First-principles data

According to DFT (r2SCAN), cubic RhPdCuIn in F4̄3m, cubic has an enthalpy of formation of -0.35 eV per atom.

At the r2SCAN+rVV10 shifted to the HSE06 gap level, monoclinic K₂Na₂CeS₄ in C2/m, monoclinic shows a calculated absorption onset energy minus bandgap of 0.34 eV, an E_onset (direct absorption, α = 10/μm) of 2.92 eV, an α_dir(589 nm) of 0.00 per μm and an ideal solar cell efficiency for a 0.5 μm thick absorber with direct absorption only of 10.2 %.

According to r2SCAN+rVV10 shifted to the HSE06 gap, C6H17AsN2O5 in P-1 has a RI (long-wavelength limit) of 1.60, an electronic part of the relative permittivity (εel) of 2.56, a n(589 nm) of 1.61, a long-wavelength refractive-index anisotropy of 0.039, a 589 nm birefringence of 0.040 and an Abbe number Vd of 66.

According to DFT (r2SCAN), hexagonal CaLa₂Ga₆ in P6/mmm, hexagonal has a La 5d orbital occupancy per atom of 2.0, a band center ε_5d − EF of occupied La states of -1.83 eV, a La 4f orbital occupancy per atom of 0.1, a band center ε_4f − EF of occupied La states of -1.51 eV, a Ga 4s orbital occupancy per atom of 1.0 and a band center ε_4s − EF of occupied Ga states of -6.69 eV.

At the DFT (r2SCAN) level, rhombohedral SrPd₂Sn in R3̄m, rhombohedral shows a ρλ along the worst axis of 39.5 ×10⁻¹⁶ Ω m².

According to DFT (r2SCAN), Ce3SiN5 in I4/mcm has a magnetic moment of 0.11 μ_B/atom.

According to r2SCAN+rVV10, C6H21BN3P in Cc has a ratio of bulk to shear moduli (K/G) of 2.06, a longitudinal wave velocity of 3.84 km/s, a S-wave velocity VS of 2.08 km/s, a Debye sound velocity vD of 2.32 km/s, a Debye temp. of 345 K and an amorphous limit of the lattice thermal conductivity of 1.1 W m-1 K-1.

At the r2SCAN+rVV10 level, tetragonal KRhP in P4/nmm, tetragonal shows a number of electrons outside the atoms per formula unit of 0.04.